Calculated properties

crystal, space group, system, theory, remark, (-3/-4) CTL above the VBM [eV]
monoclinic hafnium oxide, P21/c, niobium at the hafnium position next to a nitrogen interstitial (Nb_{Hf}–N_{i}), PBE0, Nb_Hf–N_i(-3) can rearrange into a lower defect; Nb_Hf–N_i can rearrange into a lower defect, 5.49